DFT-HSE06 run on C vacancy with 3 N in place of 3 Si beside it near the interface of SiO2 on the polar faces of 4H-SiC, distance from interface 1 3.8 Å, within 4H-SiC, (0001) Si-face in contact with SiO2 (remark: one site in one model; this method missed its lab check) finished: isotropic part of the C-13 hyperfine tensor on the atom with the most spin, charge state -2 = 249.8 MHz